formula, symmetry, system, functional, calculated direct band gap [eV]
ordered Ga0.5Al0.5Bi, "I-42d, tetragonal", "(110) surface, 4.5 Å slab", HSE06 hybrid DFT, 1.683
NaAgN2O4, "Fdd2, orthorhombic", "(010) surface, 8.3 Å slab", DFT (PBEsol), 2.064
double perovskite Sr2LuBiO6, -, -, HSE06 hybrid DFT, 4.092
Ag2GeSTe2, "Cmc2_1, orthorhombic", "(010) surface, 3.6 Å slab", DFT (PBEsol), 1.223